Calculated properties

am-InGaZnO4, In atom (bonded to 4 O; to 5 O without the defect; 2.80 Å from the defect) at an O vacancy holding one H (charge +1; as H on metal; the missing O was bonded to 2 In, 1 Ga and 1 Zn; nearest metals Ga at 1.7 Å, In at 2.4 Å, Zn at 2.6 Å, In at 2.8 Å and Zn at 3.2 Å) by HSE06 on r2SCAN geometries (remark: such values missed their lab check, which had only other elements; a learned potential made the glass) -> quadrupole coupling C_Q of ¹¹⁵In -119 MHz